First-principles data

TASK on r²SCAN geometries predicts that Sb-doped 4H-SiC (P6₃mc, 1.3×10²¹ cm⁻³, 2.78% of C sites substituted) (uncharged dopants in a regular array, each on a hexagonal site next to 4 silicon atoms, r2SCAN lattice as before doping, 3m symmetry at the dopant, SOC ignored) (remark: the same calculation in HSE06 missed its lab check; another form is close in energy, and other methods may prefer it) has an optical effective mass (undoped host with as many electrons in rigid bands) of 0.428 m_e and a unscreened plasma energy (undoped host with as many electrons in rigid bands) of 2.08 eV.

HSE06 on r²SCAN geometries predicts that 3C-SiC (space group F-43m) doped with 3.0×10²¹ cm⁻³ B occupying 6.25% of the C sites (without spin-orbit coupling, periodic arrangement of neutral dopant atoms, undoped bulk r2SCAN cell dimensions) (remark: this method missed its lab check) has an optical effective mass (undoped host with as many holes in rigid bands) of 0.707 m_e and a unscreened plasma energy (undoped host with as many holes in rigid bands) of 2.43 eV.

TASK on r²SCAN geometries gives Ga-doped 4H-SiC (P6₃mc, 1.3×10²¹ cm⁻³, 2.78% of Si sites substituted) (uncharged dopants in a regular array, each on a hexagonal site next to 4 carbon atoms, r2SCAN lattice as before doping, 3m symmetry at the dopant, SOC ignored) (remark: the same calculation in HSE06 missed its lab check; another form is close in energy, and other methods may prefer it) an optical effective mass (undoped host with as many holes in rigid bands) of 1.01 m_e and a unscreened plasma energy (undoped host with as many holes in rigid bands) of 1.35 eV.

LAK on r²SCAN geometries gives Te-doped Si3Ge (P-4m2, 6.25% of Ge sites substituted, 7.5×10²⁰ cm⁻³) (ordered-alloy model without spin-orbit coupling, periodic arrangement of neutral dopant atoms, undoped bulk r2SCAN cell dimensions) (remark: the same calculation in HSE06 missed its lab check) an optical effective mass (undoped host with as many electrons in rigid bands) of 0.473 m_e and a unscreened plasma energy (undoped host with as many electrons in rigid bands) of 2.10 eV.

LAK on r²SCAN geometries gives Sb-doped 4H-SiC (P6₃mc, 1.0×10²¹ cm⁻³, 2.08% of C sites substituted) (uncharged dopants in a regular array, each on a hexagonal site next to 4 silicon atoms, r2SCAN lattice as before doping, 3m symmetry at the dopant, SOC ignored) (remark: the same calculation in HSE06 missed its lab check; another form is close in energy, and other methods may prefer it) an optical effective mass (undoped host with as many electrons in rigid bands) of 0.443 m_e and a unscreened plasma energy (undoped host with as many electrons in rigid bands) of 1.77 eV.

HSE06 on r²SCAN geometries predicts that SiGe:Tl (F-43m, [Tl] = 1.5×10²¹ cm⁻³, 6.25% of the Ge sublattice) (ordered-alloy model without spin-orbit coupling, periodic arrangement of neutral dopant atoms, undoped bulk r2SCAN cell dimensions) (remark: this method missed its lab check) has an optical effective mass (undoped host with as many holes in rigid bands) of 0.349 m_e and a unscreened plasma energy (undoped host with as many holes in rigid bands) of 2.41 eV.

LAK on r²SCAN geometries predicts that Si3Ge (P-4m2) containing 1.5×10²¹ Sb atoms/cm³ in place of 4.17% of the Si atoms (ordered alloy, periodic array of neutral dopants, site beside 2 Si and 2 Ge, at the undoped r2SCAN lattice, site symmetry mm2, no spin-orbit coupling) (remark: the same calculation in HSE06 missed its lab check; another form is close in energy, and other methods may prefer it) has an optical effective mass (undoped host with as many electrons in rigid bands) of 0.473 m_e and a unscreened plasma energy (undoped host with as many electrons in rigid bands) of 2.10 eV.

r2SCAN gives P-doped SiGe (F-43m, 2.2×10²⁰ cm⁻³, 0.926% of Ge sites substituted) (ordered-alloy model without spin-orbit coupling, periodic arrangement of neutral dopant atoms, undoped bulk r2SCAN cell dimensions) (remark: the same calculation in HSE06 missed its lab check) an optical effective mass (undoped host with as many electrons in rigid bands) of 0.315 m_e and a unscreened plasma energy (undoped host with as many electrons in rigid bands) of 0.974 eV.

LAK on r²SCAN geometries predicts that 4H-SiC (P63mc) with Al on 2.78% of the Si sites (1.3×10²¹ cm⁻³) (periodic array of neutral dopants, site beside 4 C (hexagonal), at the undoped r2SCAN lattice, site symmetry 3m, no spin-orbit coupling) (remark: the same calculation in HSE06 missed its lab check; another form is close in energy, and other methods may prefer it) has an optical effective mass (undoped host with as many holes in rigid bands) of 1.06 m_e and a unscreened plasma energy (undoped host with as many holes in rigid bands) of 1.32 eV.

HSE06 on r²SCAN geometries gives Bi-doped SiGe (F-43m, 8.7×10²⁰ cm⁻³, 3.7% of Ge sites substituted) (ordered-alloy model without spin-orbit coupling, periodic arrangement of neutral dopant atoms, undoped bulk r2SCAN cell dimensions) (remark: this method missed its lab check) an optical effective mass (undoped host with as many electrons in rigid bands) of 0.368 m_e and a unscreened plasma energy (undoped host with as many electrons in rigid bands) of 1.80 eV.

r²SCAN on r²SCAN+rVV10 geometries predicts that As-doped 2H-WSe2 (P63/mmc) with 1% of Se sites substituted (3.2×10²⁰ cm⁻³) (layered bulk, periodic dopants (q = 0), undoped r2SCAN+rVV10 cell, w/o SOC) (remark: the same calculation in HSE06 missed its lab check) has an optical effective mass (undoped host with as many holes in rigid bands) of 0.855 m_e and a unscreened plasma energy (undoped host with as many holes in rigid bands) of 0.721 eV.

LAK on r²SCAN geometries predicts that SiGe (F-43m) with B on 0.926% of the Ge sites (2.2×10²⁰ cm⁻³) (ordered alloy, periodic array of neutral dopants, at the undoped r2SCAN lattice, no spin-orbit coupling) (remark: the same calculation in HSE06 missed its lab check) has an optical effective mass (undoped host with as many holes in rigid bands) of 0.304 m_e and a unscreened plasma energy (undoped host with as many holes in rigid bands) of 0.991 eV.

HSE06 on r²SCAN geometries gives SiC (polytype 4H, P63mc) with 7.6×10²⁰ cm⁻³ of Sb impurities at 1.56% occupancy of the Si sublattice (uncharged dopants in a regular array, each on a hexagonal site next to 4 carbon atoms, r2SCAN lattice as before doping, 3m symmetry at the dopant, SOC ignored) (remark: this method missed its lab check; another form is close in energy, and other methods may prefer it) an optical effective mass (undoped host with as many electrons in rigid bands) of 0.412 m_e and a unscreened plasma energy (undoped host with as many electrons in rigid bands) of 1.59 eV.

LAK on r²SCAN+rVV10 geometries gives Ta-doped 2H-WS2 (P63/mmc) with 3.12% of W sites substituted (5.7×10²⁰ cm⁻³) (layered bulk, periodic dopants (q = 0), undoped r2SCAN+rVV10 cell, w/o SOC) (remark: the same calculation in HSE06 missed its lab check) an optical effective mass (undoped host with as many holes in rigid bands) of 0.744 m_e and a unscreened plasma energy (undoped host with as many holes in rigid bands) of 1.03 eV.

LAK on r²SCAN+rVV10 geometries predicts that As-doped 2H-MoTe2 (P63/mmc) with 2.08% of Te sites substituted (5.4×10²⁰ cm⁻³) (layered bulk, periodic dopants (q = 0), undoped r2SCAN+rVV10 cell, w/o SOC) (remark: the same calculation in HSE06 missed its lab check) has an optical effective mass (undoped host with as many holes in rigid bands) of 1.18 m_e and a unscreened plasma energy (undoped host with as many holes in rigid bands) of 0.794 eV.

TASK on r²SCAN geometries predicts that 3C-SiC (F-43m) with P on 6.25% of the C sites (3.0×10²¹ cm⁻³) (periodic array of neutral dopants, at the undoped r2SCAN lattice, no spin-orbit coupling) (remark: the same calculation in HSE06 missed its lab check) has an optical effective mass (undoped host with as many electrons in rigid bands) of 0.385 m_e and a unscreened plasma energy (undoped host with as many electrons in rigid bands) of 3.29 eV.

r2SCAN gives Bi-doped Si3Ge (P-4m2, 2.08% of Si sites substituted, 7.5×10²⁰ cm⁻³) (ordered alloy, periodic array of neutral dopants, site beside 2 Si and 2 Ge, at the undoped r2SCAN lattice, site symmetry mm2, no spin-orbit coupling) (remark: the same calculation in HSE06 missed its lab check; another form is close in energy, and other methods may prefer it; the sampled k-points may miss some valleys) an optical effective mass (undoped host with as many electrons in jellium) of 0.444 m_e and a unscreened plasma energy (undoped host with as many electrons in jellium) of 1.53 eV.

r²SCAN on r²SCAN+rVV10 geometries predicts that Ta-doped 2H-MoS2 (P63/mmc) with 4.17% of Mo sites substituted (7.7×10²⁰ cm⁻³) (layered bulk, periodic dopants (q = 0), undoped r2SCAN+rVV10 cell, w/o SOC) (remark: the same calculation in HSE06 missed its lab check) has an optical effective mass (undoped host with as many holes in rigid bands) of 0.858 m_e and a unscreened plasma energy (undoped host with as many holes in rigid bands) of 1.11 eV.

LAK on r²SCAN geometries gives cubic SiC (3C, F-43m) doped with 4.5×10²⁰ cm⁻³ Bi (0.926% of the C sites) (without spin-orbit coupling, periodic arrangement of neutral dopant atoms, undoped bulk r2SCAN cell dimensions) (remark: the same calculation in HSE06 missed its lab check) an optical effective mass (undoped host with as many electrons in rigid bands) of 0.337 m_e and a unscreened plasma energy (undoped host with as many electrons in rigid bands) of 1.35 eV.

TASK on r²SCAN geometries gives SiC (polytype 4H, P63mc) with 3.8×10²⁰ cm⁻³ of B impurities at 0.781% occupancy of the Si sublattice (uncharged dopants in a regular array, each on a hexagonal site next to 4 carbon atoms, r2SCAN lattice as before doping, 3m symmetry at the dopant, SOC ignored) (remark: the same calculation in HSE06 missed its lab check; another form is close in energy, and other methods may prefer it) an optical effective mass (undoped host with as many holes in rigid bands) of 1.13 m_e and a unscreened plasma energy (undoped host with as many holes in rigid bands) of 0.678 eV.

HSE06 on r²SCAN geometries gives 3C-SiC (space group F-43m) doped with 1.5×10²¹ cm⁻³ Bi occupying 3.12% of the Si sites (without spin-orbit coupling, periodic arrangement of neutral dopant atoms, undoped bulk r2SCAN cell dimensions) (remark: this method missed its lab check) an optical effective mass (undoped host with as many electrons in rigid bands) of 0.362 m_e and a unscreened plasma energy (undoped host with as many electrons in rigid bands) of 2.40 eV.

HSE06 on r²SCAN geometries predicts that c-Si (Fd-3m) at a substitutional Al doping level of 3.9×10²⁰ cm⁻³ (atomic fraction 0.781%) (without spin-orbit coupling, periodic arrangement of neutral dopant atoms, undoped bulk r2SCAN cell dimensions) (remark: this method missed its lab check) has an optical effective mass (undoped host with as many holes in rigid bands) of 0.350 m_e and a unscreened plasma energy (undoped host with as many holes in rigid bands) of 1.23 eV.

HSE06 on r²SCAN geometries gives Si3Ge (P-4m2) containing 1.5×10²¹ Bi atoms/cm³ in place of 4.17% of the Si atoms (ordered alloy, periodic array of neutral dopants, site beside 2 Si and 2 Ge, at the undoped r2SCAN lattice, site symmetry mm2, no spin-orbit coupling) (remark: this method missed its lab check; another form is close in energy, and other methods may prefer it; the sampled k-points may miss some valleys) an optical effective mass (undoped host with as many electrons in jellium) of 0.438 m_e and a unscreened plasma energy (undoped host with as many electrons in jellium) of 2.18 eV.

r2SCAN gives cubic SiC (3C, F-43m) doped with 4.5×10²⁰ cm⁻³ P (0.926% of the C sites) (without spin-orbit coupling, periodic arrangement of neutral dopant atoms, undoped bulk r2SCAN cell dimensions) (remark: the same calculation in HSE06 missed its lab check) an optical effective mass (undoped host with as many electrons in rigid bands) of 0.327 m_e and a unscreened plasma energy (undoped host with as many electrons in rigid bands) of 1.38 eV.

LAK on r²SCAN+rVV10 geometries predicts that 2H-MoS2 (P63/mmc) with Re on 12.5% of the Mo sites (2.3×10²¹ cm⁻³) (bulk layered crystal, periodic array of neutral dopants, at the undoped r2SCAN+rVV10 lattice, no spin-orbit coupling) (remark: the same calculation in HSE06 missed its lab check; the sampled k-points may miss some valleys) has an optical effective mass (undoped host with as many electrons in jellium) of 0.832 m_e and a unscreened plasma energy (undoped host with as many electrons in jellium) of 1.95 eV.

r2SCAN predicts that Sb-doped SiGe (F-43m, 3.7×10²⁰ cm⁻³, 1.56% of Ge sites substituted) (ordered-alloy model without spin-orbit coupling, periodic arrangement of neutral dopant atoms, undoped bulk r2SCAN cell dimensions) (remark: the same calculation in HSE06 missed its lab check) has an optical effective mass (undoped host with as many electrons in rigid bands) of 0.333 m_e and a unscreened plasma energy (undoped host with as many electrons in rigid bands) of 1.23 eV.

HSE06 on r²SCAN geometries gives B-doped SiGe (F-43m, 8.7×10²⁰ cm⁻³, 3.7% of Si sites substituted) (ordered-alloy model without spin-orbit coupling, periodic arrangement of neutral dopant atoms, undoped bulk r2SCAN cell dimensions) (remark: this method missed its lab check) an optical effective mass (undoped host with as many holes in rigid bands) of 0.329 m_e and a unscreened plasma energy (undoped host with as many holes in rigid bands) of 1.91 eV.

TASK on r²SCAN geometries predicts that cubic SiC (3C, F-43m) doped with 7.6×10²⁰ cm⁻³ Bi (1.56% of the C sites) (without spin-orbit coupling, periodic arrangement of neutral dopant atoms, undoped bulk r2SCAN cell dimensions) (remark: the same calculation in HSE06 missed its lab check) has an optical effective mass (undoped host with as many electrons in rigid bands) of 0.322 m_e and a unscreened plasma energy (undoped host with as many electrons in rigid bands) of 1.80 eV.

TASK on r²SCAN geometries predicts that As-doped Si3Ge (P-4m2, 3.12% of Ge sites substituted, 3.8×10²⁰ cm⁻³) (ordered-alloy model without spin-orbit coupling, periodic arrangement of neutral dopant atoms, undoped bulk r2SCAN cell dimensions) (remark: the same calculation in HSE06 missed its lab check) has an optical effective mass (undoped host with as many electrons in rigid bands) of 0.433 m_e and a unscreened plasma energy (undoped host with as many electrons in rigid bands) of 1.10 eV.

r2SCAN predicts that cubic SiC (3C, F-43m) doped with 4.5×10²⁰ cm⁻³ N (0.926% of the C sites) (without spin-orbit coupling, periodic arrangement of neutral dopant atoms, undoped bulk r2SCAN cell dimensions) (remark: the same calculation in HSE06 missed its lab check) has an optical effective mass (undoped host with as many electrons in rigid bands) of 0.327 m_e and a unscreened plasma energy (undoped host with as many electrons in rigid bands) of 1.38 eV.

LAK on r²SCAN geometries gives 3C-SiC (F-43m) with As on 6.25% of the C sites (3.0×10²¹ cm⁻³) (periodic array of neutral dopants, at the undoped r2SCAN lattice, no spin-orbit coupling) (remark: the same calculation in HSE06 missed its lab check) an optical effective mass (undoped host with as many electrons in rigid bands) of 0.419 m_e and a unscreened plasma energy (undoped host with as many electrons in rigid bands) of 3.15 eV.

HSE06 on r²SCAN geometries gives SiGe:Bi (F-43m, [Bi] = 1.5×10²¹ cm⁻³, 6.25% of the Ge sublattice) (ordered-alloy model without spin-orbit coupling, periodic arrangement of neutral dopant atoms, undoped bulk r2SCAN cell dimensions) (remark: this method missed its lab check) an optical effective mass (undoped host with as many electrons in rigid bands) of 0.380 m_e and a unscreened plasma energy (undoped host with as many electrons in rigid bands) of 2.31 eV.